formula  space group  system  theory  site-projected magnetic moment of the outermost Cu atoms [μ_B]  site-projected magnetic moment of the outermost Mn atoms [μ_B]
CuMnSbO6  #102  (100)-oriented surface, outermost layer 3 O, subsurface CuMnSb, pattern: 2 of 2 that end so  r²SCAN+U  0.04  2.60